DFT results

According to DFT-r2SCAN, N replacing O, plus added H, near the interface of an amorphous Al2O3 layer on amorphous InGaZn4O7 (2.2 Å deep in a-InGaZn4O7, measured from interface 1) (remark: one site in one model; a metastable level in HSE06; the glass itself may hold the carrier; the passivant doesn't stay bonded at the defect; includes a wider rearrangement of the stack; an unsure charge correction; its depth differs with its charge; the same calculation in HSE06 missed its lab check) has a transition level above valence band of amorphous InGaZn4O7 (+5/+4) of 0.67 eV.